Crystal; Case; Method; Remark; m_sph of the departing fragment at t = 206.8 fs [μ_B]; m_sph of the departing fragment at t = 260.8 fs [μ_B]; m_sph of the departing fragment at t = 325.3 fs [μ_B]; m_sph of the departing fragment at t = 394.3 fs [μ_B]; m_sph of the departing fragment at t = 454.3 fs [μ_B]; m_sph of the departing fragment at t = 515.8 fs [μ_B]
(001) surface of aminated monoclinic HfO2 with bridge-bonded NH2 (3.8 nm⁻²) and bridge-bonded OH (3.8 nm⁻²); recoil ejection of Hf from the surface, kick along the outward normal to the Hf atom, which has 5 Hf-O and 1 Hf-N bonds to the surface and lies 2.15 Å below the highest atom, 1.06 nm² cell at 0 K, one trajectory after a recoil of 12.29 eV, the departing fragment being the kicked atoms with any ligands that hung on them, less any that have broken away; r2SCAN molecular dynamics; may be off, as the trajectory didn't conserve energy well; 0.00; 0.00; 0.00; 0.00; 0.00; 0.00